Calculated properties

the AlGaHf(100) surface in P4/nmm (film thickness 5.8 Å) was studied in r2SCAN+SOC (remark: doubtful), where its DOS within ~0.2 eV of EF equals 0.692 states/eV per atom.
Within r2SCAN-L, the In2Se(0001) surface in P63/mmc (film thickness 22.5 Å) is found to have a DOS within ~0.2 eV of EF of 0.248 states/eV per atom.
Within optB88-vdW, the Nb3Ru5Ti2(100) surface in C2/m (film thickness 19.4 Å) is found to have a DOS within ~0.2 eV of EF of 0.745 states/eV per atom.
Within HSE06 hybrid DFT, the AlMg4Pt5(101) surface in P4/mmm (film thickness 8.6 Å) is found to have a DOS within ~0.2 eV of EF of 0.240 states/eV per atom.
the AuPd2Sn4(110) surface in C2/m (film thickness 11.2 Å) was studied in GGA-PBEsol, where its DOS within ~0.2 eV of EF equals 0.399 states/eV per atom.
the CaHfIr(100) surface in P4/nmm (film thickness 11.2 Å) was studied in GGA-PBEsol, where its DOS within ~0.2 eV of EF equals 1.000 states/eV per atom.
The (100) surface of LaBi2Sb2 in Cmcm (9.0 Å film) was studied in r2SCAN meta-GGA, where its DOS within ~0.2 eV of EF equals 0.542 states/eV per atom.
Within HSE06 hybrid DFT, the AgBiSn(11-20) surface in R-3m (film thickness 6.7 Å) (remark: doubtful) is found to have a DOS within ~0.2 eV of EF of 0.228 states/eV per atom.
Within BLYP, the (100) surface of HfTi2C in Cmmm (4.6 Å film) is found to have a DOS within ~0.2 eV of EF of 1.243 states/eV per atom.
Within PBEsol+D3(BJ), the Ag2Te3(010) surface in Immm (film thickness 13.0 Å) (remark: doubtful) is found to have a DOS within ~0.2 eV of EF of 0.338 states/eV per atom.
Te3Zr in P21/m was studied in rVV10, where its DOS within ~0.2 eV of EF equals 0.327 states/eV per atom.
Within GGA-PBEsol, AuZr8 in I4/mmm is found to have a DOS within ~0.2 eV of EF of 1.323 states/eV per atom, a shear modulus (VRH average) of 22.41 GPa, a Young's modulus E in the Hill approximation of 62.77 GPa, an elastic constant C11 of 141.7 GPa, an elastic constant C12 of 91.47 GPa and an elastic constant C13 of 94.06 GPa.
Within r2SCAN meta-GGA, the Hf2N3NbZr(11-20) surface in R3m (film thickness 4.8 Å) is found to have a DOS within ~0.2 eV of EF of 0.627 states/eV per atom.
Within HSE06 hybrid DFT, the (100) surface of Sc2Co2Si in Immm (5.6 Å film) is found to have a DOS within ~0.2 eV of EF of 0.463 states/eV per atom.
The (100) surface of PtTe5 in P2/m (15.3 Å film) was studied in DFT-LDA (remark: doubtful), where its DOS within ~0.2 eV of EF equals 0.526 states/eV per atom.
Within r2SCAN+SOC, the C5NbZr5(100) surface in C2/m (film thickness 9.8 Å) is found to have a DOS within ~0.2 eV of EF of 0.396 states/eV per atom.
Within TM, RuNi4Al5 in C2/m is found to have a DOS within ~0.2 eV of EF of 0.494 states/eV per atom.
the Sc4Y(110) surface in I4/mmm (film thickness 4.7 Å) was studied in r2SCAN meta-GGA, where its DOS within ~0.2 eV of EF equals 2.979 states/eV per atom.
Within BLYP, the GeV5(100) surface in Cmmm (film thickness 8.2 Å) is found to have a DOS within ~0.2 eV of EF of 1.048 states/eV per atom.
Within r2SCAN meta-GGA, the (0001) surface of ScIr2Ga4 in R-3m (20.7 Å film) is found to have a DOS within ~0.2 eV of EF of 0.465 states/eV per atom.
the Ag5Al6(100) surface in C2/m (film thickness 9.3 Å) was studied in MS0, where its DOS within ~0.2 eV of EF equals 0.254 states/eV per atom.
Within GGA-PBEsol, AuBaSn in P63/mmc is found to have a DOS within ~0.2 eV of EF of 1.040 states/eV per atom, a shear modulus (VRH average) of 16.61 GPa, a Young's modulus E in the Hill approximation of 44.60 GPa, an elastic constant C11 of 90.89 GPa, an elastic constant C12 of 60.29 GPa and an elastic constant C13 of 29.91 GPa.
Within GGA-PBEsol, the BiLaTeY(11-20) surface in R3m (film thickness 4.5 Å) is found to have a DOS within ~0.2 eV of EF of 0.724 states/eV per atom.
the InO4W(010) surface in Cmmm (film thickness 7.0 Å) was studied in r2SCAN+rVV10, where its DOS within ~0.2 eV of EF equals 0.629 states/eV per atom.
Within OFR2, MoTa4 in I4/m is found to have a DOS within ~0.2 eV of EF of 1.045 states/eV per atom.
Fe5Sn in P-3m1 was studied in r2SCAN meta-GGA, where its DOS within ~0.2 eV of EF equals 0.524 states/eV per atom, its spin polarization near the Fermi level equals -34.59 % and its maximum spin magnetic moment on a single atom equals 2.880 Bohr magnetons.
Within GGA-PBEsol, the HgPbSr(11-20) surface in P63mc (film thickness 10.0 Å) (remark: doubtful) is found to have a DOS within ~0.2 eV of EF of 0.229 states/eV per atom.
the Ni5Pt(101) surface in P4/mmm (film thickness 12.5 Å) was studied in HSE06 hybrid DFT (remark: doubtful: the cells may be in different spin or electronic states, so their differences needn't come from the stated change), where its DOS within ~0.2 eV of EF equals 0.277 states/eV per atom, its spin polarization near the Fermi level equals -17.22 % and its maximum spin magnetic moment on a single atom equals 1.203 Bohr magnetons.
the HfSn4Ti6(10-11) surface in R-3m (film thickness 4.8 Å) was studied in r2SCAN meta-GGA, where its DOS within ~0.2 eV of EF equals 0.772 states/eV per atom.
The (110) surface of OsAl in Pm-3m (10.6 Å film) was studied in GGA-PBEsol, where its DOS within ~0.2 eV of EF equals 0.893 states/eV per atom.
Within r2SCAN meta-GGA, the Ba2InMg6(100) surface in C2/m (film thickness 21.2 Å) (remark: doubtful) is found to have a DOS within ~0.2 eV of EF of 0.574 states/eV per atom.
Within r2SCAN+rVV10, the FMnO3Sr2(100) surface in P4/nmm (film thickness 9.5 Å) (remark: not the ground state) is found to have a DOS within ~0.2 eV of EF of 0.074 states/eV per atom, a spin polarization near the Fermi level of 100 % and a maximum spin magnetic moment on a single atom of 3.388 Bohr magnetons.